DFT results

With HSE06 (relaxed in HSE06), we obtain for oxygen vacancy containing a single hydrogen atom, low-density amorphous InGaZnO4, 5.24 g/cc (21 potential electron traps sampled, Fermi level at the conduction band bottom) (remark: a learned potential made the glass; not checked against measurements) a share of sites whose stable charge is +1 of 95 % and a share of sites whose stable charge is -1 of 5 %.